Calculated properties

Within r²SCAN, the (001) surface of CsAgTeS3 in P21/c (4.1 Å film) is found to have an ionization potential of 4.5 eV.
The (010) surface of RbKSe5 in Cm (8.4 Å film) was studied in HSE06, where its ionization potential equals 4.7 eV.
The (010) surface of LaTeO4F in C2/m (7.6 Å film) was studied in LDA, where its ionization potential equals 7.6 eV.
Within r²SCAN, the (010) surface of InGa2P2Sb in Imm2 (4.1 Å film) is found to have an ionization potential of 4.4 eV.